Calculated properties

compound	symmetry	case	functional	remark	result
monoclinic Sn2Cr3Se8	No. 12	neutral Sn vacancy defect, supercell size: 26 atoms	r²SCAN	-	density of states within about 0.4 eV of the Fermi level 0.267 states/eV per atom; spin polarisation near the Fermi level 39.79 %; net spin moment of the cell 15.3 μB; largest spin moment on one atom 3.145 μB
full-Heusler HfCo2Sn	-	Co-site Fe, 1-in-16 replacement	PBEsol	-	density of states within about 0.4 eV of the Fermi level 0.527 states/eV per atom; spin polarisation near the Fermi level -5.18 %; net spin moment of the cell 14.96 μB; largest spin moment on one atom 1.185 μB
rhombohedral Mg4PdAg2Sn	No. 166	neutral Ag vacancy defect, supercell size: 32 atoms	HSE06	-	density of states within about 0.4 eV of the Fermi level 0.249 states/eV per atom
tetragonal CaIr2Si	No. 141	-	r2SCAN+SOC	-	density of states within about 0.4 eV of the Fermi level 0.434 states/eV per atom
monoclinic W4Ir4MnCo7	No. 8	near configuration	r²SCAN	doubtful	density of states within about 0.4 eV of the Fermi level 0.601 states/eV per atom; spin polarisation near the Fermi level 1.78 %; net spin moment of the cell 13.75 μB; largest spin moment on one atom 3.181 μB
tetragonal TiVRu	No. 107	Ti-site W, 1-in-9 replacement	HSE06	-	density of states within about 0.4 eV of the Fermi level 0.329 states/eV per atom
Au5Ag4In6	Cm	Zn substituting for In (site 1 of 6), 1 in 18	r²SCAN	-	density of states within about 0.4 eV of the Fermi level 0.342 states/eV per atom
La2H5	I41/amd	neutral O interstitial, 28-atom cell	HSE06	doubtful: the average over energy may be far from the value at the Fermi level itself, and can even change the other way	density of states within about 0.4 eV of the Fermi level 0.092 states/eV per atom
CoTeS2	R-3m	P substituting for S, 7.14% P	LDA	doubtful: the cells may differ in a second way, such as a distortion that only some of them made, so their differences needn't come from the stated change	density of states within about 0.4 eV of the Fermi level 0.478 states/eV per atom
hexagonal TiCr	No. 194	-	PBEsol	-	density of states within about 0.4 eV of the Fermi level 1.225 states/eV per atom
tetragonal Pd4Ag5	No. 139	Ag-site Mg (next to 6 Ag and 6 Pd), 1-in-15 replacement	N12	doubtful	density of states within about 0.4 eV of the Fermi level 0.443 states/eV per atom
Ti5Si3	P63/mcm	Sb substituting for Ti (15-fold site), 1 in 20	r2SCAN+SOC	-	density of states within about 0.4 eV of the Fermi level 0.710 states/eV per atom
Co3Ni5	Cmmm	Fe substituting for Ni (site 3 of 3), 1 in 20	r2SCAN+rVV10	-	density of states within about 0.4 eV of the Fermi level 0.918 states/eV per atom; spin polarisation near the Fermi level -70.40 %; net spin moment of the cell 39.16 μB; largest spin moment on one atom 3.016 μB
cubic HfPdZn2	No. 216	-	HSE06	-	density of states within about 0.4 eV of the Fermi level 0.311 states/eV per atom
orthorhombic MoNbSe4	No. 51	-	PBEsol	-	density of states within about 0.4 eV of the Fermi level 0.568 states/eV per atom
orthorhombic Ti8SnGeN4O2	No. 44	-	r²SCAN	-	density of states within about 0.4 eV of the Fermi level 0.501 states/eV per atom; energy of mixing from Ti4SnN2O and Ti4GeN2O in the P-6m2 structure 4.271 meV/atom
tetragonal V8MoW3Ni4	No. 139	-	PBEsol	-	density of states within about 0.4 eV of the Fermi level 1.188 states/eV per atom; highest zone-centre vibration of the computed cell 336.5 cm⁻¹
rhombohedral Ta3Nb3Co7	No. 160	Ta-site W (16-fold site), 1-in-12 replacement	rev-vdW-DF2	-	density of states within about 0.4 eV of the Fermi level 1.210 states/eV per atom
monoclinic Y2Zn5Si	No. 11	Zn-site Cu (3-fold site), 1-in-20 replacement	HSEsol	-	density of states within about 0.4 eV of the Fermi level 0.306 states/eV per atom
FeSi2	P4/mmm	Mn substituting for Si, 1 in 16	AM05	-	density of states within about 0.4 eV of the Fermi level 0.413 states/eV per atom; spin polarisation near the Fermi level 7.68 %; net spin moment of the cell 4.055 μB; largest spin moment on one atom 3.071 μB
Y4ScS5	I4/mmm	neutral S vacancy (next to 1 Sc and 5 Y), 50-atom cell	PBEsol	-	density of states within about 0.4 eV of the Fermi level 0.460 states/eV per atom
Mg5Sc3	I4/mmm	neutral Mg-on-Sc antisite (8-fold site), 32-atom cell	r²SCAN	-	density of states within about 0.4 eV of the Fermi level 0.817 states/eV per atom
tetragonal Pt3Al	No. 127	Pt-site Zn (site 2 of 3), 1-in-24 replacement	OFR2	-	density of states within about 0.4 eV of the Fermi level 0.458 states/eV per atom
beta-Ti3Au	-	Au-site Mo, 25% Mo-doped	r²SCAN	-	density of states within about 0.4 eV of the Fermi level 1.208 states/eV per atom
trigonal Ru2Cu7Al3	No. 156	-	r²SCAN	-	density of states within about 0.4 eV of the Fermi level 0.474 states/eV per atom
monoclinic Pd8AgZn2	No. 12	neutral interstitial H, supercell size: 33 atoms	HSE06	-	density of states within about 0.4 eV of the Fermi level 0.411 states/eV per atom
Pd3Ni3In14	R3m	Pt substituting for Ni, 1 in 6	HSE06	-	density of states within about 0.4 eV of the Fermi level 0.202 states/eV per atom
cubic TiCuNiAl	No. 216	-	HSE06	-	density of states within about 0.4 eV of the Fermi level 0.332 states/eV per atom
rhombohedral Nb2WMo4	No. 160	-	r²SCAN	-	density of states within about 0.4 eV of the Fermi level 0.483 states/eV per atom
hexagonal LaRu2Ga3	No. 191	neutral Ru vacancy defect, supercell size: 36 atoms	HSE06	-	density of states within about 0.4 eV of the Fermi level 0.576 states/eV per atom
tetragonal Ba4Mg3Zn	No. 123	neutral Zn vacancy defect, supercell size: 32 atoms	PBEsol	-	density of states within about 0.4 eV of the Fermi level 0.982 states/eV per atom
orthorhombic Y3CuO	No. 63	-	r2SCAN+rVV10	-	density of states within about 0.4 eV of the Fermi level 0.731 states/eV per atom